## HgC3NH4Cl2 in P-1
r²SCAN+rVV10 results
number of 2p electrons per nitrogen atom in filled states: 3.6
centroid of the occupied N 2p PDOS (E$_{VBM}$ = 0): -4.24 eV
number of 1s electrons per hydrogen atom in filled states: 0.7
centroid of the occupied H 1s PDOS (E$_{VBM}$ = 0): -5.20 eV
number of 5d electrons per mercury atom in filled states: 9.9
centroid of the occupied Hg 5d PDOS (E$_{VBM}$ = 0): -5.48 eV

## LaMg$_{2}$Sn$_{2}$ in P4/mmm, No. 123
r2SCAN results
number of 5d electrons per lanthanum atom in filled states: 2.3
centroid of the occupied La 5d PDOS (E$_{F}$ = 0): -1.97 eV
number of 4f electrons per lanthanum atom in filled states: 0.2
centroid of the occupied La 4f PDOS (E$_{F}$ = 0): -1.19 eV
number of 5s electrons per tin atom in filled states: 1.5
centroid of the occupied Sn 5s PDOS (E$_{F}$ = 0): -7.65 eV

## YNi$_{4}$Ge$_{2}$ in P4$_{2}$/mnm, No. 136
r2SCAN results
number of 4d electrons per yttrium atom in filled states: 2.3
centroid of the occupied Y 4d PDOS (E$_{F}$ = 0): -3.06 eV
number of 3d electrons per nickel atom in filled states: 8.9
centroid of the occupied Ni 3d PDOS (E$_{F}$ = 0): -1.99 eV
number of 4s electrons per germanium atom in filled states: 1.4
centroid of the occupied Ge 4s PDOS (E$_{F}$ = 0): -9.59 eV

## Ti$_{2}$TaNb in P4/mmm, No. 123
r2SCAN results
number of 3d electrons per titanium atom in filled states: 2.9
centroid of the occupied Ti 3d PDOS (E$_{F}$ = 0): -1.28 eV
number of 5d electrons per tantalum atom in filled states: 4.1
centroid of the occupied Ta 5d PDOS (E$_{F}$ = 0): -1.61 eV
number of 4d electrons per niobium atom in filled states: 4.5
centroid of the occupied Nb 4d PDOS (E$_{F}$ = 0): -1.57 eV

## ZrTiMoPt in F-43m
r2SCAN results
number of 4d electrons per zirconium atom in filled states: 3.0
centroid of the occupied Zr 4d PDOS (E$_{F}$ = 0): -2.81 eV
number of 3d electrons per titanium atom in filled states: 2.7
centroid of the occupied Ti 3d PDOS (E$_{F}$ = 0): -2.07 eV
number of 4d electrons per molybdenum atom in filled states: 5.6
centroid of the occupied Mo 4d PDOS (E$_{F}$ = 0): -1.76 eV

## ThB2O5 in C2/c
r2SCAN results
number of 6d electrons per thorium atom in filled states: 1.3
centroid of the occupied Th 6d PDOS (E$_{VBM}$ = 0): -3.30 eV
number of 5f electrons per thorium atom in filled states: 0.6
centroid of the occupied Th 5f PDOS (E$_{VBM}$ = 0): -2.18 eV
number of 2p electrons per boron atom in filled states: 1.0
centroid of the occupied B 2p PDOS (E$_{VBM}$ = 0): -4.41 eV

## La$_{8}$CoNi$_{2}$Ru in P2/m, No. 10
r2SCAN results
number of 5d electrons per lanthanum atom in filled states: 2.2
centroid of the occupied La 5d PDOS (E$_{F}$ = 0): -1.60 eV
number of 4f electrons per lanthanum atom in filled states: 0.2
centroid of the occupied La 4f PDOS (E$_{F}$ = 0): -1.63 eV
number of 3d electrons per cobalt atom in filled states: 7.9
centroid of the occupied Co 3d PDOS (E$_{F}$ = 0): -1.71 eV

## Y$_{3}$MoC$_{3}$ in Cmcm, No. 63
r2SCAN results
number of 4d electrons per yttrium atom in filled states: 1.8
number of 4d electrons per molybdenum atom in filled states: 4.9
number of 2p electrons per carbon atom in filled states: 3.3
centroid of the occupied C 2p PDOS (E$_{F}$ = 0): -2.48 eV

## Sc2Ti2C3 in C2/m
r2SCAN results
number of 3d electrons per scandium atom in filled states: 1.8
number of 3d electrons per titanium atom in filled states: 2.7
centroid of the occupied Ti 3d PDOS (E$_{F}$ = 0): -2.33 eV
number of 2p electrons per carbon atom in filled states: 3.4
centroid of the occupied C 2p PDOS (E$_{F}$ = 0): -2.45 eV

## Sr2RhZrO6 in P-1
r2SCAN results
number of 4d electrons per rhodium atom in filled states: 6.9
centroid of the occupied Rh 4d PDOS (E$_{F}$ = 0): -3.47 eV
number of 4d electrons per zirconium atom in filled states: 1.9
centroid of the occupied Zr 4d PDOS (E$_{F}$ = 0): -4.17 eV
number of 2p electrons per oxygen atom in filled states: 5.0
centroid of the occupied O 2p PDOS (E$_{F}$ = 0): -3.30 eV

## TaNb5C4 in C2/m
r2SCAN results
number of 5d electrons per tantalum atom in filled states: 3.7
number of 4d electrons per niobium atom in filled states: 4.0
centroid of the occupied Nb 4d PDOS (E$_{F}$ = 0): -3.02 eV
number of 2p electrons per carbon atom in filled states: 3.2
centroid of the occupied C 2p PDOS (E$_{F}$ = 0): -4.56 eV

## Tb$_{2}$Co$_{3}$Si$_{5}$ in C2/c, No. 15
r2SCAN results
number of 5d electrons per terbium atom in filled states: 2.5
centroid of the occupied Tb 5d PDOS (E$_{F}$ = 0): -3.21 eV
number of 3d electrons per cobalt atom in filled states: 8.0
centroid of the occupied Co 3d PDOS (E$_{F}$ = 0): -2.04 eV
number of 3p electrons per silicon atom in filled states: 2.8
centroid of the occupied Si 3p PDOS (E$_{F}$ = 0): -3.98 eV